DFT results

1. gaseous TaCl3(OMe), name: trichloro(methoxo)tantalum: ωB97M-V//ωB97X-D3(BJ) change in the cation's energy on relaxing from the neutral's geometry -0.86 eV
2. monoclinic P21/c Hf0.5Zr0.5O2 with 6.25% cation-site Y doping and 1.56% of O sites vacant for charge compensation, film constrained in plane to the (001) net of the polar phase, biaxially strained by -1%, own lowest-energy orientation, alloy modeled by one Hf15Zr15Y2O63 SQS: r²SCAN+rVV10 effective coordination number of Y 6.8, mean bond length of Y 2.253 Å, effective coordination number of Hf 6.6, mean bond length of Hf 2.113 Å, effective coordination number of Zr 6.6, mean bond length of Zr 2.127 Å
3. quartz (SiO2) (No. 154), carbon substitutional on oxygen paired with hydrogen at an interstitial site (C_O–H_i), charge 0, spin 1/2, about C1 symmetry, nucleus: O with 2 Si at 1.61 to 1.62 Å, 2.79 Å from the atom with the most spin: r²SCAN on HSE06 geometries quadrupole coupling eQVzz/h of ¹⁷O -4.83 MHz, net spin on the atom (in its Voronoi cell) 0.022 electrons
4. electron-induced loss of a singly charged oxygen cation from gas-phase MoO2S leaving neutral MoOS and 2 free electrons: PBE0-D3(BJ)//ωB97X-D3(BJ) (remark: not checked against measurements) thermochemical threshold energy at 0 K 19.45 eV
5. P on Si's site with added H near the interface of HfO2/SiO2 on Si0.75Ge0.25(001) strained to Si, 3.1 Å into the Si0.75Ge0.25 from interface 1, its upper (001) face against SiO2: HISS (remark: one site in one model; the passivant doesn't stay bonded at the defect; not checked against measurements) binding energy (positive if bound) relative to a free H atom (Fermi level at the VBM of Si0.75Ge0.25) 0.96 eV, binding energy (positive if bound) relative to a free H atom (Fermi level at mid-gap of Si0.75Ge0.25) 1.54 eV, binding energy (positive if bound) relative to a free H atom (Fermi level at the CBM of Si0.75Ge0.25) 2.12 eV
6. ZrF3-NHZr(OH)3 + H2O reaction (aq, Zr–N cleavage, cluster model of oxidized Zr nitride surface), pure-water hydrolysis, 3 explicit water molecules added: LC-ωPBE-D3(BJ)/SMD//B3LYP-D4 (remark: this method missed its lab check; includes the metal's uptake of water; the metal may hold too few waters; forms with a further bridge, which can be much lower, were left out) Gibbs energy of the reactant complex relative to the separated reactants (25 °C) -177.8 kJ/mol, Gibbs energy of the transition state relative to the separated reactants (Zr-N breaks, 25 °C) -99.5 kJ/mol, Gibbs energy of the product complex relative to the separated reactants (25 °C) -217.1 kJ/mol
7. (3-aminopropyl)triethoxysilane adsorbed on Si0.5Ge0.5(100)-(2×1), with one H on each dimer atom, coverage 0.41 × 10¹⁴ cm⁻², molecular state: rev-vdW-DF2//r²SCAN+rVV10 (remark: not checked against measurements; one random arrangement of the alloy) adsorption energy (negative if bound) -0.62 eV
8. isolated Zr⁰–Ru⁰ atom pair, lowest state found, impact parameter b = 0, vs. Ecm: scalar-relativistic LDA (remark: not checked against measurements) distance of closest approach (at 1 eV) 1.530 Å, distance of closest approach (at 3 eV) 1.502 Å, distance of closest approach (at 10 eV) 1.427 Å, distance of closest approach (at 30 eV) 1.299 Å, distance of closest approach (at 100 eV) 1.101 Å, distance of closest approach (at 300 eV) 0.899 Å